## an O vacancy with added S near the interface of amorphous SiO2 on amorphous InGaZnO4 (model 2), 1.3 Å into the amorphous InGaZnO4 from interface 2
HISS results
remark: one site in one model; shallow levels aren't counted; includes a wider rearrangement of the stack; its depth differs with its charge
stable charge with the Fermi level at the VBM of amorphous InGaZnO4: 4 e
stable charge with the Fermi level at the CBM of amorphous InGaZnO4: 0.00 e

## near-interface O vacancy with added SH, for a-Al$_2$O$_3$ on a-InGaZnO$_4$, 0.6 angstroms inside the Al$_2$O$_3$ (amorphous) from interface 1
r²SCAN results
remark: one site in one model; shallow levels aren't counted; the passivant doesn't stay bonded at the defect; includes a wider rearrangement of the stack
stable charge with the Fermi level at the VBM of amorphous InGaZnO4: 4 e
stable charge with the Fermi level at the CBM of amorphous InGaZnO4: 1 e